Simulation summary

tetragonal LiCuS in P4₂/mmc; PET-OMat-S (machine-learned potential); lowest optical phonon at the zone centre (negative if imaginary) 45.31 cm⁻¹
monoclinic TaNbP₄ in Cm; PBEsol; lowest optical phonon at the zone centre (negative if imaginary) 155.0 cm⁻¹
LuTlAsCl in R3m; PBE+D3(BJ); lowest optical phonon at the zone centre (negative if imaginary) 52.94 cm⁻¹
RhIrO4 in Cmmm; PBE; lowest optical phonon at the zone centre (negative if imaginary) 157.7 cm⁻¹
monoclinic MgCdZn₂Te₄ in Cm; PBE; lowest optical phonon at the zone centre (negative if imaginary) 35.22 cm⁻¹
rhombohedral BaSrNF in R3m; PBEsol; lowest optical phonon at the zone centre (negative if imaginary) 81.28 cm⁻¹
orthorhombic NbWO₄ in Cmmm; PBEsol; lowest optical phonon at the zone centre (negative if imaginary) 126.8 cm⁻¹
Ti3Cr2N5 in C2/m; PET-OMat-S (machine-learned potential); lowest optical phonon at the zone centre (negative if imaginary) 35.50 cm⁻¹
In2TeSe in R3m; r²SCAN+D4; lowest optical phonon at the zone centre (negative if imaginary) 37.02 cm⁻¹
MnVO4 in Cmmm; SevenNet-l3i5 (machine-learned potential); lowest optical phonon at the zone centre (negative if imaginary) 141.6 cm⁻¹
trigonal Zn₂PI in P3m1; PBEsol; lowest optical phonon at the zone centre (negative if imaginary) 46.75 cm⁻¹
Ti3Sn2Sb2 in C2/m; SevenNet-l3i5 (machine-learned potential); lowest optical phonon at the zone centre (negative if imaginary) 67.33 cm⁻¹
monoclinic WMo₆ in C2/m; PET-OMAD-S (machine-learned potential); lowest optical phonon at the zone centre (negative if imaginary) 151.7 cm⁻¹
Si3GeSn2 in P3m1; PBE; lowest optical phonon at the zone centre (negative if imaginary) 50.59 cm⁻¹
hexagonal MgScPtSi in P6₃mc; MACE-MPA-0 (machine-learned potential); lowest optical phonon at the zone centre (negative if imaginary) 77.50 cm⁻¹
tetragonal Ga₄AlP₅ in I-4m2; PBEsol; lowest optical phonon at the zone centre (negative if imaginary) 74.28 cm⁻¹; mean electronic relative permittivity 10.13; long-wavelength refractive index (mean over directions) 3.183
monoclinic HfWO₄ in P2₁; SevenNet-0 (machine-learned potential); lowest optical phonon at the zone centre (negative if imaginary) 81.68 cm⁻¹
Sr2HfTiO6 in I4/m; MACE-MPA-0 (machine-learned potential); lowest optical phonon at the zone centre (negative if imaginary) -39.79 cm⁻¹
rhombohedral MgSbSe₃ in R-3; PET-MAD-S 1.6+D3(BJ) (machine-learned potential); lowest optical phonon at the zone centre (negative if imaginary) 61.16 cm⁻¹
Ga4AlSb5 in R3m; PBE; lowest optical phonon at the zone centre (negative if imaginary) 31.18 cm⁻¹
orthorhombic Co₂PtPd in Pmmm; PBE; lowest optical phonon at the zone centre (negative if imaginary) 88.35 cm⁻¹
rhombohedral Cd₂AsCl in R3m; PBEsol; lowest optical phonon at the zone centre (negative if imaginary) 28.60 cm⁻¹
rhombohedral MoCoNiSi₃ in R3m; PET-OMat-S (machine-learned potential); lowest optical phonon at the zone centre (negative if imaginary) 119.5 cm⁻¹
trigonal La₂YLuO₆ in P3m1; PBE; lowest optical phonon at the zone centre (negative if imaginary) 57.74 cm⁻¹
PtCoOSe in R3m; PET-MAD-S 1.6 (machine-learned potential); lowest optical phonon at the zone centre (negative if imaginary) 105.3 cm⁻¹
tetragonal Li₄BaN₂ in I4₁/amd; PBE; lowest optical phonon at the zone centre (negative if imaginary) 55.77 cm⁻¹
monoclinic Ga₃Se₂S in Cm; PET-MAD-S 1.6+D3(BJ) (machine-learned potential); lowest optical phonon at the zone centre (negative if imaginary) 60.74 cm⁻¹
tetragonal YVAl₆ in I4mm; PBEsol; lowest optical phonon at the zone centre (negative if imaginary) 147.6 cm⁻¹
tetragonal TiVO₄ in I-4m2; PET-OMat-S (machine-learned potential); lowest optical phonon at the zone centre (negative if imaginary) 88.59 cm⁻¹
trigonal Sc₂VN₃ in P-3m1; PBE; lowest optical phonon at the zone centre (negative if imaginary) 157.7 cm⁻¹
monoclinic Cd₂Sn₃O₈ in C2/m; MACE-MPA-0 (machine-learned potential); lowest optical phonon at the zone centre (negative if imaginary) 87.98 cm⁻¹
orthorhombic Fe₃Co in Pmma; PET-OMat-S (machine-learned potential); lowest optical phonon at the zone centre (negative if imaginary) 112.1 cm⁻¹